Q: What does r2SCAN+rVV10 give for C12H5Cl2N5O7 (P-1)?
A: The average partial charge on carbon by Bader partitioning is 0.18 e, the average partial charge on hydrogen by Bader partitioning is 0.16 e, the average partial charge on oxygen by Bader partitioning is -0.47 e, the average partial charge on nitrogen by Bader partitioning is 0.14 e and the average partial charge on chlorine by Bader partitioning is -0.16 e.

Task: estimate the r2SCAN+rVV10 result for Am(SO4)2·4H2O (Fddd).
Answer: average partial charge on americium by Bader partitioning 2.64 e, average partial charge on hydrogen by Bader partitioning 0.66 e, average partial charge on sulfur by Bader partitioning 4.10 e and average partial charge on oxygen by Bader partitioning -1.34 e

Q: What does r2SCAN meta-GGA give for Sr3BiV3O12 (C2/m, monoclinic)?
A: The average partial charge on strontium by Bader partitioning is 1.66 e, the average partial charge on bismuth by Bader partitioning is 2.08 e, the average partial charge on vanadium by Bader partitioning is 2.24 e and the average partial charge on oxygen by Bader partitioning is -1.15 e.

Task: estimate the r2SCAN meta-GGA result for Pd8Sn2Sb (Immm, orthorhombic).
Answer: average partial charge on palladium by Bader partitioning -0.27 e, average partial charge on tin by Bader partitioning 0.81 e and average partial charge on antimony by Bader partitioning 0.58 e

Q: What does r2SCAN meta-GGA give for Sr2Pd3Cu (R-3m)?
A: The average partial charge on strontium by Bader partitioning is 1.29 e, the average partial charge on palladium by Bader partitioning is -0.79 e and the average partial charge on copper by Bader partitioning is -0.22 e.

Q: What does r2SCAN meta-GGA give for TiMnCo2Pt2Al2 (P-4m2, tetragonal)?
A: The average partial charge on titanium by Bader partitioning is 1.52 e, the average partial charge on manganese by Bader partitioning is 0.79 e, the average partial charge on cobalt by Bader partitioning is -0.51 e, the average partial charge on platinum by Bader partitioning is -2.57 e and the average partial charge on aluminum by Bader partitioning is 1.92 e.

Q: What does r2SCAN meta-GGA give for Y5Rh4Zn (P4/mmm, tetragonal)?
A: The average partial charge on yttrium by Bader partitioning is 1.59 e, the average partial charge on rhodium by Bader partitioning is -1.69 e and the average partial charge on zinc by Bader partitioning is -1.21 e.

Q: What does r2SCAN meta-GGA give for Sc6GaS4 (Cmcm, orthorhombic)?
A: The average partial charge on scandium by Bader partitioning is 1.46 e, the average partial charge on gallium by Bader partitioning is -2.13 e and the average partial charge on sulfur by Bader partitioning is -1.66 e.

Q: What does r2SCAN meta-GGA give for LaCoRuSi2 (I-4m2)?
A: The average partial charge on lanthanum by Bader partitioning is 1.55 e, the average partial charge on cobalt by Bader partitioning is -0.40 e, the average partial charge on ruthenium by Bader partitioning is -1.26 e and the average partial charge on silicon by Bader partitioning is 0.05 e.

Task: estimate the r2SCAN meta-GGA result for Ti4CrAl3 (P4/mmm, tetragonal).
Answer: average partial charge on titanium by Bader partitioning 0.85 e, average partial charge on chromium by Bader partitioning -0.99 e and average partial charge on aluminum by Bader partitioning -0.80 e

Q: What does r2SCAN meta-GGA give for Sm3CoAlS7 (P63, hexagonal)?
A: The average partial charge on samarium by Bader partitioning is 1.98 e, the average partial charge on cobalt by Bader partitioning is 0.94 e, the average partial charge on aluminum by Bader partitioning is 2.36 e and the average partial charge on sulfur by Bader partitioning is -1.32 e.

Q: What does r2SCAN+U give for monoclinic Sr2MnMoO6?
A: The average partial charge on strontium by Bader partitioning is 1.64 e, the average partial charge on manganese by Bader partitioning is 1.58 e, the average partial charge on molybdenum by Bader partitioning is 2.88 e and the average partial charge on oxygen by Bader partitioning is -1.29 e.